First-principles data

[r²SCAN with spin–orbit coupling] Rb₂Se₂ (P6̄2m, #189), mobile holes (h⁺) (remark: The undoped crystal's own electrons and holes change the coefficient by 10 μV/K or more up to 10¹⁹ per cm³ at 900 K, and the second set's often at heavier doping and lower temperature too. Those values hang on the gap, and on giving electrons and holes the same relaxation time. r2SCAN usually makes a gap too narrow. HSE06 gives these bands a gap of 1.74 eV): maximum power factor divided by relaxation time at 300 K = 10 ×10¹⁰ W/(m K² s), maximum power factor divided by relaxation time at 600 K = 22 ×10¹⁰ W/(m K² s), maximum power factor divided by relaxation time at 900 K = 27 ×10¹⁰ W/(m K² s)
[r²SCAN+rVV10 and HSE06] Yb(OH)2Cl (Pnma): total (electronic + ionic) dielectric constant = 10
[r²SCAN+rVV10] Cs₂(N₃)Br (P4/mbm, #127): phonon cutoff frequency = 2125 cm-1, highest long-wavelength LO phonon frequency ω_LO = 2125 cm-1, first moment of the normalized phonon density of states = 336 cm-1, Debye characteristic temperature from the first moment of the phonon spectrum = 645 K, maximum phonon gap = 736 cm-1, E_ZPE = 62.5 meV atom⁻¹
[r²SCAN+U] CaTiF5 (C2/c): Ca-projected mean phonon frequency = 227 cm-1, Ti-projected mean phonon frequency = 324 cm-1, F-projected mean phonon frequency = 271 cm-1
[DFT-r2SCAN] SrAu2P4 (Fddd): √⟨u_a²⟩ of P at 298 K = 0.113 angstrom, rms displacement u_rms of P along [010] at T = 298 K = 0.116 angstrom, 298 K rms displacement ⟨u_c²⟩^(1/2) of phosphorus atoms = 0.118 angstrom
[DFT-r2SCAN] Sr₂GdO₄ (Pbam, #55), temperature: 300 K: κ_ph ∥ a = 4.5 W/m-K, lattice thermal conductivity along the b axis = 4.6 W/m-K, lattice thermal conductivity κ_l in the c direction = 7.1 W/m-K
[HSE06 with spin–orbit coupling] Ba₃Lu₂O₆ (I4/mmm, #139), n-type carriers: maximum power factor divided by relaxation time at 300 K = 5.6 ×10¹⁰ W/(m K² s), maximum power factor divided by relaxation time at 600 K = 11 ×10¹⁰ W/(m K² s), maximum power factor divided by relaxation time at 900 K = 17 ×10¹⁰ W/(m K² s)
[DFT-r2SCAN] NaCu₂O₂ (Pnma, #62): root-mean-square displacement of Na along one axis at 0 K = 0.061 angstrom, root-mean-square displacement of Cu along one axis at 0 K = 0.045 angstrom, root-mean-square displacement of O along one axis at 0 K = 0.056 angstrom